Calculated properties

[PET-OMat-S (machine-learned potential)] CsRb2InBr2Cl2 (space group P2/m, monoclinic): Debye temperature Θ_D from the average sound velocity = 130.5 K
[DFT (LDA)] La3As2Se (space group C2/m): density of states within about 0.4 eV of the Fermi energy = 0.320 states/eV per atom